DFT results

TaNbMo$_{6}$ (space group P4/mmm, #123) was studied in PBEsol, where its DOS within ~0.2 eV of E$_{F}$ equals 0.756 states/eV per atom.

MgCdHgSe$_{3}$ (space group P3m1, #156) was studied in PET-OMat-S (machine-learned potential), where its min. optical phonon freq. at Γ (imag. as negative) equals 25.32 cm⁻¹.

Within rev-vdW-DF2, orthorhombic SiSe$_{2}$ is found to have a direction-averaged hole mass m$_{h}$ (harmonic mean) of 1.263 mₑ.

A 2D sheet of Fe$_{2}$SeTe was studied in PBE (remark: doubtful), where its vacuum work function equals 4.9 eV.

Within rVV10, TaTi2Se6 (space group C2/m) is found to have a DOS within ~0.2 eV of E$_{F}$ of 0.481 states/eV per atom.

Within WC, Ga$_{3}$N$_{2}$As (space group P3m1, #156) ((0001) biaxial strain, ε$_{∥}$ = +1%, ε$_{⊥}$ = 0) is found to have a DOS within ~0.2 eV of E$_{F}$ of 0.113 states/eV per atom.

Within PBE, FeCoNi (space group P2/m, #10) (ε = +1.6% along [001], all other strain components zero) is found to have a DOS within ~0.2 eV of E$_{F}$ of 0.834 states/eV per atom, a spin polarisation of the electronic states near the Fermi level of -63.34 %, a largest single-site spin moment (m$_{max}$) of 2.675 μB, an energy relative to the unstrained structure of 2.945 meV atom⁻¹ and an axial stress under uniaxial loading (tensile positive) of 5.383 GPa.

AgCrF$_{4}$ (space group P2/c, #13) was studied in r2SCAN, where its magnetic moment equals 0.5 μB/atom.

Within PBE, Ca2MnP2 (space group Cm) is found to have a formation energy from the elements of -0.9 eV per atom.

Zr$_{2}$TiNiSi$_{4}$ (space group Pm, #6) (-3% strain applied along the [010] axis) was studied in r2SCAN, where its DOS within ~0.2 eV of E$_{F}$ equals 0.474 states/eV per atom, its energy relative to the unstrained structure equals 8.657 meV atom⁻¹ and its axial stress under uniaxial loading (tensile positive) equals -5.766 GPa.

Cs$_{2}$InBiCl$_{6}$ (space group P4/mmm, #123) was studied in MACE-MPA-0 (machine-learned potential), where its shear modulus (VRH average) equals 6.66 GPa, its Hill Young's modulus E$_{H}$ equals 17.94 GPa, its elastic stiffness coefficient c$_{11}$ equals 49.78 GPa, its elastic stiffness coefficient c$_{12}$ equals 6.67 GPa, its elastic stiffness coefficient c$_{13}$ equals 6.90 GPa and its elastic stiffness coefficient c$_{33}$ equals 37.42 GPa.

CuZnPI (space group Pmm2, #25) (P = 1 GPa) was studied in r2SCAN, where its cell volume per atom equals 23 A^3/atom.

Within r2SCAN, LiBaPrTeO$_{6}$ (space group F-43m, #216) (remark: doubtful) is found to have a magnetic moment of 0.2 μB/atom.

Within PBE, PdCo$_{3}$ (space group R-3m, #166) (-1.5% biaxial strain parallel to (0001)) is found to have a DOS within ~0.2 eV of E$_{F}$ of 1.136 states/eV per atom, a Fermi velocity averaged over the Fermi surface of 2.961 10⁵ m/s, a spin polarisation of the electronic states near the Fermi level of -70.47 %, a largest single-site spin moment (m$_{max}$) of 1.757 μB and an average in-plane stress (tensile positive) of -6.444 GPa.

TlNiAlF$_{6}$ (space group P-31c, #163) was studied in PBE+U, where its formation energy from the elements equals -2.8 eV per atom.

Within SevenNet-l3i5+D3(BJ) (machine-learned potential), Ge$_{3}$N$_{4}$ (space group I-43d, #220) is found to have a formation energy from the elements of -0.2 eV per atom. Measurements on Ge3N4 (phase not stated) find a formation enthalpy of -68.2 kJ/mol (298 K).

Within HSE06, Cd$_{5}$SSe$_{3}$Te (space group Imm2, #44) is found to have a theoretical band gap of 1.3 eV.

Within PBEsol, alpha-quartz SiO2 (space group P3121) (+2% uniaxial strain along [0001], other dimensions held) is found to have an energy relative to the unstrained structure of 1.116 meV atom⁻¹ and an axial stress under uniaxial loading (tensile positive) of 1.799 GPa.

Fe$_{2}$Pt$_{3}$PdNi$_{2}$ (space group Pmm2, #25) (ε = -2.4% along [001], all other strain components zero) was studied in PBE, where its DOS within ~0.2 eV of E$_{F}$ equals 0.876 states/eV per atom, its spin polarisation of the electronic states near the Fermi level equals -51.43 % and its largest single-site spin moment (m$_{max}$) equals 3.099 μB.

SnZnO$_{2}$ (space group P3m1, #156) (P = 12 GPa) was studied in PET-OMat-S (machine-learned potential), where its cell volume per atom equals 14 A^3/atom.

Ta$_{2}$NbSi$_{6}$ (space group C222, #21) was studied in PBE (remark: doubtful: the average over energy may be far from the value at the Fermi level itself, and can even change the other way), where its DOS within ~0.2 eV of E$_{F}$ equals 0.372 states/eV per atom.

Mg$_{6}$S$_{5}$Te (space group P3m1, #156) was studied in SevenNet-l3i5 (machine-learned potential), where its cell volume per atom equals 25 A^3/atom.

Within PBEsol, Mn$_{2}$AlSb (space group P2$_{1}$, #4) (keeping the Mn$_{2}$AlAs lattice) is found to have a DOS within ~0.2 eV of E$_{F}$ of 0.818 states/eV per atom, a spin polarisation of the electronic states near the Fermi level of -6.44 % and a largest single-site spin moment (m$_{max}$) of 1.860 μB.

Within rigid-ion Morse (force field), Mg2TiSiO6 (space group R3) (-2.4% uniaxial strain along [0001]) is found to have a cell volume per atom of 10 A^3/atom.

Within WC, CdSiSb$_{2}$ (space group P4/mmm, #123) (keeping the ZnSiSb$_{2}$ lattice) (remark: doubtful) is found to have a Fermi velocity averaged over the Fermi surface of 9.732 10⁵ m/s.

Ga3AlP3Sb (space group P3m1) was studied in PBEsol, where its incompressibility equals 71 GPa.

B$_{8}$N$_{7}$P (space group Pm, #6) (+0.8% strain applied along the [010] axis) was studied in PET-MAD-S 1.6 (machine-learned potential), where its cell volume per atom equals 7 A^3/atom.

Within LDA, hexagonal YAlO$_{3}$ (space group P6$_{3}$/mmc, #194) (remark: doubtful: it includes the strain energy of another functional's geometry) is found to have a formation energy from the elements of -3.6 eV per atom. Experiment gives YAlO3 (perovskite, Pnma) a formation enthalpy of -1813.4 kJ/mol (298 K).

SrSi2Ge (space group P4/mmm) (at 0.5 GPa) was studied in revPBE, where its theoretical band gap equals 0.0 eV.

Al$_{2}$B$_{2}$N$_{3}$Sb (space group P3m1, #156) was studied in r2SCAN, where its DOS within ~0.2 eV of E$_{F}$ equals 0.189 states/eV per atom.

Within revPBE, TaC (space group P6$_{3}$mc, #186) is found to have a DOS within ~0.2 eV of E$_{F}$ of 0.354 states/eV per atom.

Within PW91, a 2D sheet of GaSBr is found to have an ionisation energy of 6.5 eV.